Simulation summary

MgCd2HgTe4(11-20) in R3m, #160, d_slab = 4.6 Å | r²SCAN+D3(BJ)-ATM (remark: doubtful: it includes the strain energy of another functional's geometry) | surface energy σ: 0.30 J/m^2
SrPtTeO6 in P312, (11-20) surface, 7.9 Å film | TM (remark: doubtful: it includes the strain energy of another functional's geometry) | surface energy σ: 1.63 J/m^2
Ti2Pt2In(100) in P4/mbm, #127, d_slab = 3.7 Å | GGA-PBEsol | surface energy σ: 1.94 J/m^2
YIr4Ga6(001) in I-42m, #121, d_slab = 13.8 Å | r²SCAN | surface energy σ: 1.73 J/m^2
Ti4VGa3(100) in I4/mcm, #140, d_slab = 10.0 Å | GGA-PBEsol | surface energy σ: 2.32 J/m^2
CaZrIr2Al(100) in I-4m2, #119, d_slab = 4.2 Å | LDA (remark: doubtful: it includes the strain energy of another functional's geometry) | surface energy σ: 1.73 J/m^2
Hf3RuZn2 in P4/mmm, (110) surface, 9.1 Å film | GGA-PBEsol | surface energy σ: 1.98 J/m^2
Mg2Ir3Zn6(100) in C2/m, #12, d_slab = 8.6 Å | MS1 (remark: doubtful: it includes the strain energy of another functional's geometry) | surface energy σ: 1.54 J/m^2
Ti6CBi2(101) in I4/mmm, #139, d_slab = 14.5 Å | GGA-PBEsol | surface energy σ: 1.30 J/m^2
AuO(001) in C2/c, #15, d_slab = 10.2 Å | LDA (remark: doubtful: it includes the strain energy of another functional's geometry) | surface energy σ: 1.26 J/m^2
Ba3Mg2As4 in C2/m, (010) surface, 9.1 Å film | GGA-PBEsol | surface energy σ: 0.78 J/m^2
RbLiSnF6(11-20) in P312, #149, d_slab = 8.1 Å | SOGGA (remark: doubtful: it includes the strain energy of another functional's geometry) | surface energy σ: 0.69 J/m^2